First-principles data

1. bare W(110) surface, MoCl5 adsorbed on a full inhibitor layer of pyridine (bound by pyridine → C5H4N* + ½ H2; 4.7 per nm²), less one molecule per cell,, simulation cell cross-section 1.48 nm²: r²SCAN+rVV10 (remark: the inhibitors move aside, over an unknown barrier) shortest distance from the molecule's Cl to the surface's W 2.44 Å, shortest distance from the molecule's Mo to the surface's W 2.62 Å, height of the precursor's Mo above the undisturbed layer's top heavy atom -2.3 Å, net Bader charge of the adsorbed molecule -1.90 e